Simulation summary

compound	space group	case	theory	resistivity at 300 K [μΩ cm]
Ti2Ga	P63/mmc	-4.5% biaxial strain in the (0001) plane	DFT-PBEsol	46.4